Simulation summary

Task: estimate the ωB97M(2) with measured sublimation enthalpies and rev-vdW-DF2's formation energy of the solid result for Ti(CH3CH(CH3)O)4 + 2 SiH3Cl → TiSi2 + 4 CH3C(CH3)O + 4 H2 + 2 HCl, with TiSi2 as the solid and all other species gaseous (remark: the same calculation in ωB97M-V missed its lab check).
Answer: enthalpy of reaction at 298 K 5.86 eV

Q: What does CCSD(T) with measured sublimation enthalpies and rev-vdW-DF2's formation energy of the solid give for the reaction 5 TiCpCl3(g) + 23 SiH4(g) → Ti5Si3(s) + 5 cyclo[CH(SiH3)CHCHCHCH](g) + 15 SiH3Cl(g) + 16 H2(g)?
A: The enthalpy of reaction at 298 K is 4.49 eV.